Simulation summary

According to PBEsol ΔSCF on r2SCAN+rVV10 geometries, a C atom (in a molecule with no bond to the surface; bonded to 3 H and N; one of 6 alike) of intact adsorbed HfCp(NMe2)3 on a-SiO2 with CH3 bonded to surface Si at 4.1 groups/nm² (surface coverage 0.69 nm⁻²) (remark: not checked against measurements; one small patch, and a learned potential made the glass) has a core-level C 1s binding-energy shift (relative to C bonded to 3 H and N in gaseous HfCp(NMe2)3) of -1.06 eV.
At the HSE06 on r2SCAN+rVV10 geometries level, SrZrO3 crystallized in a perovskite lattice (coherently strained (001) film, biaxial ε∥ = -3%, P21/m symmetry) (remark: not checked against measurements) shows a calculated band gap of 5.44 eV.
According to LAK on r2SCAN geometries, a Zn atom (bonded to 4 O; 3.57 Å from the defect) at an O vacancy holding one H (charge +1; as H on metal; the missing O was bonded to 1 In, 1 Ga and 1 Zn; nearest metals Ga at 2.0 Å, In at 2.1 Å, Zn at 2.7 Å, In at 3.1 Å and Ga at 3.4 Å) in a-InGaZnO4 (cooling rate 270 K/ps) (remark: such values missed their lab check; a learned potential made the glass; the sign means little, as η is near 1) has a quadrupole coupling C_Q of ⁶⁷Zn of 18.6 MHz.
According to PBE0-D3(BJ)//ωB97X-D3(BJ), the gas-phase dissociative electron attachment e⁻ + Zr(tBu)Cl3 → ZrCl3⁻ + tBu (remark: not checked against measurements; a ground state's spin is unsure) has a thermochemical threshold energy at 0 K of 1.24 eV.
At the scalar-relativistic ωB97M-V level, the isolated neutral Ar–Ag diatomic system (lowest-energy electronic solution found, head-on encounter, energy as ECM) (remark: not checked against measurements) shows a distance of closest approach (at 1000 eV) of 0.577 Å and a distance of closest approach (at 3000 eV) of 0.3924 Å.
According to ωB97X-D3(BJ), gaseous PMe2(NHtBu) (name: (tert-butylamino)dimethylphosphine) has a zero-point energy of 5.870 eV.
According to optB88-vdW//rev-vdW-DF2, CH2* → CH* + H* on Ir(111) already carrying 3.9 × 10¹⁴ C adatoms/cm² (1.03 nm² of surface per periodic cell) (remark: the same calculation in rev-vdW-DF2 missed its lab check on clean surfaces' barriers; an adsorbed state may be short-lived; the search may have missed a lower arrangement of the layer) has an activation barrier from the adsorbed reactant of 0.16 eV.
According to RPBE on r2SCAN geometries, one impact of a neutral 35 eV Ar atom on Br-Si(100)(2×1) with one Si-Br bond on each dimer atom (incident along the normal, aimed at a point 0.1 Å from the highest Si atom, on a line that passes 0.77 Å from Br 2.1 Å above the top and 0.10 Å from Si at the top, slab at 0 K) (remark: not checked against measurements; a longer run might end differently; one trajectory, not a mean) has a lasting energy change (of the relaxed slab and whatever left it, at rest, over the untouched slab and the free projectile) of 2.54 eV.